First-principles data

With TASK, we obtain for InSeI in #156 (lattice parameters set to InSeBr values) a me* of 0.41 m_0.
With GLLB-SC, we obtain for beta-KrF2 (at a pressure of 3 GPa) (remark: doubtful) a me* of 1.30 m_0.
With PBEsol, we obtain for ZnGaAlS4 in I-4 (+1.2% biaxial strain in the (001) plane) a me* of 0.25 m_0.
With r²SCAN+D3(BJ), we obtain for C4H12F4O2Se2Sn2 in #2 (remark: doubtful) a me* of 1.61 m_0.
Calculations on Ag3AsSe3 in R3c with r2SCAN yield a me* of 0.37 m_0.
Calculations on Cu3TaS3Te in R3m (-1% uniaxial strain along [1-100]) with HSE06 (remark: doubtful) yield a me* of 1.07 m_0.
With SCAN, we obtain for vacancy-ordered double perovskite Rb2SeBr6 a me* of 0.38 m_0.
With rev-vdW-DF2, we obtain for SrPbF6 in R-3 a me* of 0.68 m_0.
Calculations on K2ZrPoO6 in #225 with r2SCAN yield a me* of 0.34 m_0.
With HSE06+D3, we obtain for GaSF in #156 (at a pressure of 0.5 GPa) a me* of 0.27 m_0.
Calculations on Zn2HgS2Te in #119 (at a pressure of 1.5 GPa) with r2SCAN yield a me* of 0.11 m_0.
Calculations on C3H12GaN in R3m with vdW-DF3-opt1 yield a me* of 2.02 m_0.
Calculations on LaSb2O4Cl in P4/mmm with r2SCAN yield a me* of 0.30 m_0.
Calculations on KPH in #1 (uniaxial [100] strain of +1.5%) with vdW-DF2 yield a me* of 0.47 m_0.
Calculations on Al7As4Sb3 in #146 with PBEsol yield a me* of 0.32 m_0.
Calculations on nickel cadmium fluoride (NiCdF6) in #148 (uniaxial [0001] strain of +1%) with PBEsol (remark: doubtful) yield a me* of 3.33 m_0.